## monoclinic hafnium(IV) oxide (P21/c, #14), scandium-copper pair (Sc_Hf–Cu_i), charge 0, atom: Sc with 7 O at 2.06 to 2.40 Å and 1 Cu at 2.44 Å, part of the defect
r²SCAN results
Bader charge of Sc (ground state): 2.05 e

## ordered Hf0.5Zr0.5O2 (Pc, #7), fluorine-scandium pair (F_O–Sc_Hf), polar orthorhombic phase, Hf and Zr in alternate (001) planes, charge 0, on the O site with 2 Hf at 2.04 to 2.13 Å and 1 Zr at 2.17 Å, atom: Sc with 6 O at 2.11 to 2.31 Å and 1 F at 2.15 Å, part of the defect
r²SCAN results
Bader charge of Sc (ground state): 2.13 e